DFT results

## amorphous SiO2 with 4.1 OH/nm², MoCl5 adsorbed on a full inhibitor layer of 1,3-diisopropylimidazol-2-ylidene (bound by IiPr + H* → C9H17N2*; 0.7 per nm²), cell footprint 1.45 nm²
r2SCAN+rVV10 results
remark: one patch of a glass that a learned potential made; the slab has a lower form
nearest-neighbor distance from the molecule's Cl to surface H: 2.10 Å
nearest-neighbor distance from the molecule's Mo to surface O: 1.87 Å
elevation of the precursor's Mo above the highest non-hydrogen atom of the undisturbed layer: -0.4 Å
net charge of the adsorbed molecule by Bader charge analysis: -0.34 e

## amorphous HfO2 with 6.7 OH/nm², full inhibitor layer of hexanethiol (bound by HexSH + OH* → C6H13S* + H2O), supercell area 1.19 nm², surface density 4.2 molecules per nm²
HSE06-D3(BJ)//r2SCAN+rVV10 results
remark: r2SCAN+rVV10 missed its lab check on layers' densities and losses; one patch of a glass that a learned potential made; the full layer is unfavourable at 200 °C and 100 Pa
mean reaction energy per molecule: -0.37 eV
reaction energy for returning the most weakly bound molecule to the layer: -0.14 eV

## non-crystalline In-Zn oxide of metal composition In:Zn = 5:1, O atom (neighbours Zn at 1.98 Å (which has 4 O), In at 2.08 Å (5 O), In at 2.16 Å (5 O), In at 2.31 Å (6 O); 2.43 Å from the defect) at interstitial H (charge 0; as H on metal; nearest metals Zn at 1.7 Å, In at 2.1 Å, In at 3.0 Å, In at 3.1 Å and In at 3.2 Å)
LAK on r2SCAN geometries results
remark: a learned potential made the glass; the structure isn't a minimum in HSE06; this form is never the stable one in HSE06
A_iso(¹⁷O): -33.4 MHz
smallest-magnitude principal value of the ¹⁷O hyperfine tensor: -18.5 MHz
principal value of A(¹⁷O) with the second-largest magnitude: -18.7 MHz
largest-magnitude principal value of the ¹⁷O hyperfine tensor: -62.9 MHz

## one In atom on free-standing graphene with a divacancy whose 4 rim atoms are replaced by N and O in turn, where it lands, in a periodic sheet of 70 atoms
r2SCAN+rVV10 results
WF, atom side: 3.85 eV

## amorphous indium gallium zinc oxide with an atomic ratio of In:Ga:Zn = 1:1:4, In atom (bonded to 5 O at 2.05 to 2.23 Å), quenched sample no. 3, free of defects
HSE06 on r2SCAN geometries results
remark: such values missed their lab check, which had only other elements; a learned potential made the glass; the sign means little, as η is near 1
QCC C_Q for In-115: 261 MHz

## MoOCl(a) → MoCl(a) + O(a) on the Mo(111) facet
harmonic transition-state theory on RPBE//rev-vdW-DF2 results
base-10 logarithm of the forward reaction rate constant in s⁻¹ at 200 °C: 5.3
base-10 logarithm of the forward reaction rate constant in s⁻¹ at 300 °C: 6.7
base-10 logarithm of the forward reaction rate constant in s⁻¹ at 400 °C: 7.6
log10 of the reverse rate constant in s⁻¹ at 300 °C, per site at unit coverages: 8.3

## pair of neutral Sc and Cs atoms in vacuum, stationary Sc atom bombarded by Cs at the stated lab energy, classical treatment, repulsive wall only, lowest state found
scalar-relativistic r2SCAN results
remark: not checked against measurements
nuclear stopping cross-section εn at an incident energy of 396 eV: 757 eV Å²
nuclear stopping cross-section εn at an incident energy of 1187 eV: 1340 eV Å²
nuclear stopping cross-section εn at an incident energy of 3956 eV: 2230 eV Å²
nuclear stopping cross-section εn at an incident energy of 11869 eV: 3370 eV Å²

## amorphous InGaZnO4 (cooled at 3 K/ps), O atom (bonded to 1 In, 1 Ga and 1 Zn at 1.84 to 2.13 Å), defect-free, quenched sample 4
r2SCAN results
remark: such values missed their lab check; a learned potential made the glass; the sign means little, as η is near 1
¹⁷O quadrupolar coupling constant C_Q: -4.36 MHz
asymmetry parameter η of the electric field gradient tensor: 1

## SiCl2F on Si-terminated CoSi2(111)
rev-vdW-DF2 results
shortest Si–Co bond length between adsorbate and surface: 2.29 Å
shortest Si(adsorbate)–Si(surface) bond length: 2.92 Å
internal F-Si bond length of the adsorbate: 1.62 Å
internal Si-Cl bond length of the adsorbate: 2.09 Å

## non-crystalline In-Zn oxide of metal composition In:Zn = 1:1, O atom (bonded to 3 In and 1 Zn; 3.79 Å from the defect) at an O vacancy (charge 0; the missing O was bonded to 1 In and 3 Zn; nearest metals Zn at 1.4 Å, Zn at 1.8 Å, Zn at 1.9 Å, In at 2.3 Å and Zn at 3.0 Å)
HSE06 on r2SCAN geometries results
remark: such values missed their lab check; a learned potential made the glass
¹⁷O quadrupolar coupling constant C_Q: 1.75 MHz

## an O vacancy near the interface of monoclinic HfO2(001) on amorphous SiO2, 3.4 Å into the monoclinic HfO2 from interface 1, at a site bonded to 3 Hf
HSE06 results
remark: one site in one model; a metastable level; a nearby site is lower; a lower state of another sort isn't counted; this method missed its lab check
(+1/0) charge transition level above the VBM of monoclinic HfO2: 4.07 eV
depth of the +1/0 charge transition level (CTL) below the CB edge of monoclinic HfO2: 1.61 eV
(+1/0) charge transition level above the a-SiO2 VBM: 4.62 eV
depth of the (+1/0) defect level below the conduction band edge of amorphous SiO2: 2.85 eV

## homogeneous gas-phase protolytic reaction between SiCl4 and N2H4 producing SiCl3NHNH2 and HCl
ωB97M-V//ωB97X-D3(BJ) results
molar reaction enthalpy ΔrH at T = 298 K: 10.4 kJ mol⁻¹
ΔG_rxn (100 °C, 1 bar): 9.0 kJ mol⁻¹
ΔG_rxn (200 °C, 1 bar): 8.8 kJ mol⁻¹
ΔG_rxn (300 °C, 1 bar): 8.4 kJ mol⁻¹
ΔG_rxn (400 °C, 1 bar): 7.9 kJ mol⁻¹

## borophosphosilicate glass with three B and two P to 14 Si
r2SCAN on r2SCAN+rVV10 cells results
remark: the glass is a bond-switching model
static dielectric constant: 3.95
electronic dielectric constant: 2.19

## 2×1-reconstructed silicon (100) surface with each dimer capped by one NH2 and one H, every NH2 at the same end along the row, reaction N-H* + BCl3 → N-BCl2* + HCl (first ligand exchange), calculated in a cell of 1.18 square nanometers
rev-vdW-DF2//r2SCAN+rVV10 results
remark: r2SCAN+rVV10 missed its lab check on barriers
activation energy from the adsorbed state: 0.31 eV
E(TS) − E(separated reactants): -1.17 eV
reverse barrier (from an intermediate): 0.37 eV
overall barrier for reaction and desorption, taken as the largest uphill energy difference from any earlier to any later state: 0.90 eV

## 4H-SiC, point defect Rh_Si, at a hexagonal (h) Si lattice site, total spin moment 2 μB in the -1 charge state and 3 μB in the -2 charge state
DD-r2SCAN results
charge-state transition level (-1/-2) referenced to the VBM: 2.77 eV
charge-state transition level (-1/-2) under the CBM: 0.73 eV

## an adatom of O on free-standing monolayer GeSe (puckered)
dielectric-dependent range-separated hybrid r2SCAN results
remark: the same atoms are lower as another defect; no stable state was found at the charge between them; an unsure charge correction; a charge is only barely stable; such values missed their lab check
charge-state transition level (+2/0) referenced to the VBM: 0.03 eV
charge-state transition level (+2/0) under the CBM: 2.63 eV
ε(+2/0) vs. vacuum: -5.49 eV